crystal, space group, case, functional, remark, result
CdZnTe2, P3m1, "Te_Cd, in the growth that favours it most", r²SCAN+rVV10 with HSE06 band edges, further charges may be stable, formation energy at the VBM for charge state +2 1.01 eV; formation energy at the VBM for charge state +1 1.11 eV; formation energy at the VBM for charge state 0 1.55 eV; formation energy at the VBM for charge state -1 2.76 eV; formation energy at the VBM for charge state -2 3.84 eV
L12 FePt3, Pm-3m, isolated Si solute atom, DFT-r2SCAN, it replaces Pt; with a chemical potential of -0.27 eV for the replaced atom, solution energy E_sol (elemental solute reference) -1.24 eV
chalcopyrite zinc germanium diarsenide, -, "As_Ge, in the growth that favours it most", r²SCAN with HSE06 band edges, -, formation energy at the VBM for charge state +1 0.27 eV; formation energy at the VBM for charge state 0 1.05 eV; formation energy at the VBM for charge state -1 2.21 eV
Ba15SrCa4(115) surface, P4/mmm, "Ba15SrCa4-terminated, with Ba15SrCa4 beneath", DFT-r2SCAN, -, mean of the two principal surface stresses (tension positive) -0.1 N/m